DFT results

formula	symmetry	method	linear specific heat coefficient γel (r2SCAN, incl. any SOC correction) [mJ/(mol K²)]	anisotropic Eliashberg Tc with the r2SCAN functional (incl. SOC correction, if any) [K]	EPC constant λ (r2SCAN, SOC-corrected where applicable)	superconducting critical temperature Tc (isotropic Migdal–Eliashberg, r2SCAN, with any spin–orbit coupling correction) [K]	clean-limit London penetration depth (r2SCAN, with any spin-orbit correction) [nm]	r2SCAN superconducting coherence length in the clean limit, including any spin-orbit correction [nm]
Na3Tl	I4/mmm	Eliashberg theory (on r²SCAN's linear response, with PBEsol's spin-orbit correction)	7.45	0.5	0.51	0.4	64	1338